First-principles data

ScVO3 in Pnma by Hartree-Fock → calculated band gap 14.75 eV
Hf3 Sn1 in P63/mmc, fixed Ti3Sn cell by r²SCAN → calculated band gap 0.00 eV
Cd1 Pb1 S1 Te1 in R3m by MS1 → calculated band gap 0.75 eV
half-Heusler TiPtGe in F-43m by DD-r²SCANH → calculated band gap 1.42 eV
Mg2 S4 Sn1 in I-42m by GW (G₀W₀@r²SCAN) → calculated band gap 4.39 eV; vs experiment: Mg2 S4 Sn1 (orthorhombic, Pnma): band gap 2.05 eV (approximate)
Ge5 O12 Si1 in Cm, at 3 GPa by evGW0@r²SCAN → calculated band gap 7.01 eV
P2 Sc2 Se3 Te3 in Pm, at 4 GPa by HSE → calculated band gap 0.43 eV
Se7 Si2 Y2 in C2/m by HSE → calculated band gap 1.30 eV